Computed values

* antipolar orthorhombic (Pbca) ZrO₂ doped with 3.12 cat.% Sr, charge-compensated by oxygen vacancies on 1.56% of the O sites, clamped to the polar phase's (001) plane at -1% biaxial strain, in its own lowest orientation, one quasi-random Zr31SrO63 cell: r²SCAN+rVV10 (remark: not checked against measurements) smallest pseudocubic lattice constant 5.015 Å, intermediate pseudocubic lattice constant 5.134 Å, longest edge of the pseudocubic cell 5.229 Å
* monoclinic P21/c Hf₀.₅Zr₀.₅O₂ doped with 6.25% Si on the cation sites, clamped to the polar phase's (111) plane at +1% biaxial strain, in its own lowest orientation, one quasi-random Hf15Zr15Si2O64 cell: PBEsol (remark: not checked against measurements; the monoclinic phase is strongly distorted) smallest pseudocubic lattice constant 5.034 Å, intermediate pseudocubic lattice constant 5.192 Å, longest edge of the pseudocubic cell 5.402 Å
* P21/c monoclinic phase of HfO₂ with Lu dopants on 6.25% of cation sites and Nb co-dopants on 6.25%, stress-free, one quasi-random Hf28Lu2Nb2O64 cell: LDA (remark: not checked against measurements) smallest pseudocubic lattice constant 5.050 Å, intermediate pseudocubic lattice constant 5.146 Å, longest edge of the pseudocubic cell 5.214 Å
* vacancy-compensated Cd-doped Hf₀.₅Zr₀.₅O₂ (monoclinic, P21/c) with 3.12% Cd on cation sites and 1.56% vacancies on O sites, stress-free, one quasi-random Zr16Hf15CdO63 cell: LDA (remark: not checked against measurements) smallest pseudocubic lattice constant 5.076 Å, intermediate pseudocubic lattice constant 5.162 Å, longest edge of the pseudocubic cell 5.241 Å